MgTi2C (space group P63/mmc) by PET-OMAD-S (machine-learned potential) => elastic constant C44 34.93 GPa, Poisson's ratio (Hill average) 0.237
Fe5Co2Pd2Ni (space group P4/mmm) by SevenNet-l3i5 (machine-learned potential) => elastic constant C44 84.74 GPa, Poisson's ratio (Hill average) 0.327
HgZn2Te3 (space group #156) by PET-OMat-S (machine-learned potential) => elastic constant C44 16.35 GPa, Poisson's ratio (Hill average) 0.299, longitudinal speed of sound in a polycrystal 3.177 km/s, transverse speed of sound in a polycrystal 1.702 km/s, elastic Debye temperature 178.4 K
LiSnAs (space group R-3m) by SevenNet-0 (machine-learned potential) => elastic constant C44 15.94 GPa, Poisson's ratio (Hill average) 0.310
BaCa3Pd (space group I4mm) by PET-OMat-S (machine-learned potential) => elastic constant C44 8.66 GPa, Poisson's ratio (Hill average) 0.254, longitudinal speed of sound in a polycrystal 3.220 km/s, transverse speed of sound in a polycrystal 1.850 km/s, elastic Debye temperature 178.7 K
LaTaSi3 (space group #194) by PET-OMAD-S (machine-learned potential) => elastic constant C44 59.11 GPa, Poisson's ratio (Hill average) 0.264, longitudinal speed of sound in a polycrystal 5.503 km/s, transverse speed of sound in a polycrystal 3.117 km/s, elastic Debye temperature 388.3 K
V7Co6 (space group #166) by MEAM (force field) => elastic constant C44 58.24 GPa, Poisson's ratio (Hill average) 0.318, longitudinal speed of sound in a polycrystal 5.937 km/s, transverse speed of sound in a polycrystal 3.065 km/s, elastic Debye temperature 443.1 K
Li2RaSnSe4 (space group #121) by PET-MAD-S 1.6 (machine-learned potential) => elastic constant C44 15.27 GPa, Poisson's ratio (Hill average) 0.328, longitudinal speed of sound in a polycrystal 3.394 km/s, transverse speed of sound in a polycrystal 1.718 km/s, elastic Debye temperature 187.0 K